Simulation summary

LDA predicts that AuCuSb in F-43m has a formation energy of 0.08 eV per atom.